Calculated properties

SrBiSbO6 (space group P312)
functional: HSEsol
remark: doubtful: it includes the strain energy of another functional's geometry
ΔE_mix vs. P-31m SrSb2O6 and P-31m SrBi2O6: 3.925 meV atom⁻¹

geikielite (MgTiO3), V_{Ti}× defect, supercell of 40 atoms
functional: DFT-PBEsol
average outward displacement of the defect's nearest neighbors: 0.235 Å
maximum host-atom displacement: 0.353 Å

fluorite-type PtSn2, V_{Pt}× defect, supercell of 24 atoms
functional: DFT-PBEsol
remark: doubtful
near-Fermi-level density of states (DOS, window half-width ≈ 0.4 eV): 0.391 states/eV per atom

SiGe5N8 (space group Pm)
functional: DFT-PBEsol
ΔE_mix vs. P63/m Si3N4 and P63/m Ge3N4: 8.895 meV atom⁻¹

GeBi2Se2Te2 (space group R3m), freestanding sheet, layer count 2
functional: DFT (LDA)
remark: doubtful
E_vac − EF: 4.31 eV

ordered Hg0.8Zn0.2Te(11-20) surface (space group R3m), d_slab = 4.5 Å
functional: DFT-HSE06
IP: 5.56 eV

Pb4SeSTe2 (space group P4/mmm)
functional: r2SCAN+rVV10+SOC
remark: doubtful: it includes the strain energy of another functional's geometry
ΔE_mix vs. P4/mmm Pb2SeTe and P4/mmm Pb2STe: 1.709 meV atom⁻¹

TiTaRe2 (space group Fm-3m), (110) surface, 4.5 Å film
functional: DFT-r2SCAN
remark: doubtful: it includes the strain energy of another functional's geometry
surface formation energy: 3.15 J m⁻²

Hf3ZrN4 (space group R-3m)
functional: DFT-PBEsol
lattice constant a: 3.188 Å
c: 31.29 Å
density: 12.35 g cm⁻³
nearest-neighbor distance averaged over all atoms: 2.244 Å
shortest nearest-neighbor distance: 2.226 Å

Ti2NbMoN4 (space group P-3m1), Sb_{Mo} defect, sublattice concentration 1/4
functional: DFT-PBEsol
ΔE_sub: 5.07 eV

GaAl3N4 (space group Pm), neutral Ga vacancy, 32-atom cell
functional: DFT-PBE
total spin moment per cell: 3 μB
largest atomic spin magnetic moment: 0.428 μB

GaS, As_{S} defect in a sheet, sublattice concentration 1/18
functional: DFT-PBEsol
largest atomic spin magnetic moment: 0.168 μB